* BiIn₂Cu₂Co₂Sb [Pm]: DFT (LDA) calculated band gap 0.00 eV
* Mg-Pt-Pd compound Mg₃PtPd₂ [P4/mmm], (101) surface, film thickness 11.5 Å: MS-B86bl calculated band gap 0.00 eV
* Ba-Ir-In compound BaIr₄In₆ [I4̄2m], (001) surface, film thickness 9.9 Å: r2SCAN+SOC calculated band gap 0.00 eV
* Nb-Al compound Nb₅Al₃ [I4/mcm], (101) surface, film thickness 4.5 Å: DFT-HSE06 calculated band gap 0.00 eV
* SnC₂N₄ [Pn3̄m]: DFT (LDA) calculated band gap 3.93 eV
* Sc-Rh-Ga compound ScRh₆Ga₅ [Cmmm], (010) surface, film thickness 12.8 Å: DFT-HSE06 calculated band gap 0.00 eV
* NiSiSe, film with its surfaces parallel to the (100) planes, approximately 8 Å thick, with Te on the outermost Se sites: optB88-vdW (remark: doubtful: so small a gap may close between the k-points) calculated band gap 0.04 eV
* Co₅GeSi₄ [P4/m]: r2SCAN+rVV10 calculated band gap 0.00 eV
* Os₂SiGe [P2₁]: DFT-HSE06 calculated band gap 1.01 eV
* B3AlNP3 [Amm2]: DFT-HSE06 calculated band gap 1.12 eV
* Al₂In₃P₃Sb₂ [R3m], (112̄0) surface, film thickness 6.3 Å: AM05 calculated band gap 0.41 eV
* scandium hafnium telluride (ScHfTe₄) [P2/m], atomically thin sheet, number of layers: 3: HSE06+D3(BJ) calculated band gap 0.00 eV
* Li-Zr-Rh-Pb compound LiZrRhPb [F4̄3m]: DFT-r2SCAN calculated band gap 1.35 eV
* Ga2GeS [I-42d]: DFT-HSE06 calculated band gap 1.58 eV
* Cu-Au-In compound Cu₅Au₃In [Imm2]: SOGGA calculated band gap 0.00 eV
* AlGa₃PSb₃, film with its surfaces parallel to the (112̄0) planes, ≈8-Å-thick layer with the outermost Sb substituted by Bi, indices in the ordered crystal's lattice basis: DFT-HSE06 calculated band gap 1.32 eV